First-principles data

According to r2SCAN meta-GGA, tetragonal chromium phosphide Cr$_5$P$_4$ (space group I4/m) has an elastic constant (C11) of 137 GPa, an elastic constant (C12) of 45.8 GPa, an elastic constant (C13) of 17.2 GPa, an elastic constant (C33) of 151 GPa, an elastic constant (C44) of 79.6 GPa and an elastic constant (C66) of 88.4 GPa.
At the r2SCAN+rVV10 level, orthorhombic niobium telluride NbTe$_2$ (space group Fmm2) (remark: elastically unstable) shows an elastic constant (C44) of -7.6 GPa, an elastic constant (C55) of 36.3 GPa and an elastic constant (C66) of 22.9 GPa.
According to r2SCAN meta-GGA, tetragonal rubidium neodymium tantalum oxide RbNdTa$_2$O$_7$ (space group P4/mmm) has an elastic constant (C11) of 263 GPa, an elastic constant (C12) of 6.9 GPa, an elastic constant (C13) of 45.7 GPa, an elastic constant (C33) of 106 GPa, an elastic constant (C44) of 7.0 GPa and an elastic constant (C66) of 64.4 GPa.
According to r2SCAN meta-GGA, KHf2(AsO4)3 (space group R-3c) has an elastic constant (C11) of 159 GPa, an elastic constant (C12) of 84.1 GPa, an elastic constant (C13) of 83.5 GPa, an elastic constant (C33) of 139 GPa, an elastic constant (C44) of 57.5 GPa and an elastic constant (C14) of -14.8 GPa.